Calculated properties

[PBE0-D3(BJ)] gas-phase reaction InMeF2 → InMeF + F: In-L bond length in the reactant (L = leaving ligand, bound through F) = 1.944 Å, total Wiberg-Mayer bond order to the dissociating ligand = 0.63, relaxed force constant of the breaking bond = 327 N/m, Bader fragment charge of the leaving ligand before dissociation = -0.73 e, unrelaxed electronic dissociation energy = 468 kJ/mol